Computed values

Task: estimate the LAK with a full core hole on r2SCAN geometries result for an O atom (neighbours Zn at 1.91 Å (which has 4 O), Zn at 1.95 Å (3 O), Zn at 2.05 Å (4 O), In at 2.23 Å (5 O); 2.68 Å from the defect) at an O vacancy (charge 0; the missing O was bonded to 2 In, 1 Ga and 1 Zn; nearest metals Ga at 1.6 Å, In at 1.9 Å, Zn at 2.0 Å, In at 2.3 Å and In at 3.6 Å) in a-InGaZnO$_4$ (cooling rate 270 K/ps) (broadened by 1 eV, energy scale aligned to the experimental peak of ZnO) (remark: such values missed their lab check; a learned potential made the glass).
Answer: oxygen K-edge photoabsorption onset (defined by σ reaching 0.25 Mb) 531.96 eV, center of gravity of the O K-edge absorption from 528 to 548 eV 538.32 eV, O K-edge XANES peak energy (peak 1 of 4) 534.4 eV, hν at the 2nd of 4 O K-edge absorption maxima 537.5 eV, O K-edge XAS peak energy E$_{peak}$ (3rd of 4) 541.2 eV and photon energy of the 4th of 4 absorption maxima at the oxygen K edge 546.4 eV